A defect pair of C-site B and C-site Cl (BC–ClC) in 4H-silicon carbide (4H polytype, charge -1, spin 1/2, on the hexagonal site of C and the quasi-cubic site of C, about C1 symmetry, nucleus: Si with 4 C at 1.89 to 1.90 Å and 1 Si at 2.65 Å, 2.65 Å from the atom with the most spin) was studied in r2SCAN on HSE06 geometries, where its net spin on the atom (in its Voronoi cell) equals 0.054 electrons.

A defect pair of Hf-site Sc and interstitial H (Sc(Hf)–H(i)) in polar orthorhombic hafnium oxide (Pca21) (charge -1, spin 1/2, about C1 symmetry, nucleus: Hf with 7 O at 2.05 to 2.22 Å, 4.68 Å from the atom with the most spin) was studied in HSE06 (remark: this charge is never the stable one; the electron may be partly the host's own), where its net spin on the atom (in its Voronoi cell) equals 0.015 electrons, its net s spin on the atom (in its PAW sphere) equals 0.001 electrons, its net p spin on the atom (in its PAW sphere) equals 0.001 electrons and its net d spin on the atom (in its PAW sphere) equals 0.014 electrons.